Computed values

ωB97X-D3(BJ) gives gaseous ZnMe(vinyl) (name: methyl(vinyl)zinc) a min. Zn-C distance (centre to ligand) of 1.930 angstrom, a longest center-to-ligand Zn–C distance of 1.939 angstrom and a C–Zn–C valence angle of 179 °.
transition-state theory on rev-vdW-DF2//r²SCAN+rVV10 gives the reaction O-H* + Ru(tmm)(CO)3 → O-Ru(CO)3(tmm·H)* (Ru(tmm)(CO)3 = tricarbonyl(trimethylenemethane)ruthenium) at a full inhibitor layer of butylphosphonic acid (bound by BuPO3H2 + OH* → PC4H10O3* + H2O; 3.3 per nm²), less one molecule per cell, on a-HfO2 slab with 6.7 surface OH per nm² (1.19 nm² cell, gas at 10 Pa) (remark: not checked against measurements; a product has no bond to the surface, and might desorb; from a constrained structure, not a true saddle; one patch of a glass that a learned potential made; the product can fall back, so it assumes a further step that takes 1 s; the true top may be higher; with estimated vibrations) a base-10 logarithm of the per-site net rate in s⁻¹ at 150 °C, assuming no competing reactions of -11.1, a base-10 logarithm of the per-site net rate in s⁻¹ at 250 °C, assuming no competing reactions of -11.8 and a base-10 logarithm of the per-site net rate in s⁻¹ at 350 °C, assuming no competing reactions of -12.2.
LAK on r²SCAN geometries gives an O atom (bonded to 2 In and 2 Ga; 3.80 Å from the defect) at interstitial H (charge +1; as a hydroxyl; nearest metals Zn at 2.4 Å, Zn at 2.5 Å, Zn at 2.6 Å, Ga at 2.6 Å and In at 2.6 Å) in amorphous InGaZnO4 quenched at 270 K/ps (remark: such values missed their lab check; a learned potential made the glass) a ¹⁷O quadrupolar coupling constant C_Q of 3.09 MHz.
r²SCAN+rVV10 with HSE06 band edges predicts that Co on Cd's site in wurtzite CdS (P63mc) (remark: less sure for a partly filled d or f shell; this method missed its lab check) has a transition level ε(+/0) measured from the VBM of 0.22 eV and a transition level ε(+/0) measured down from the CBM of 2.01 eV.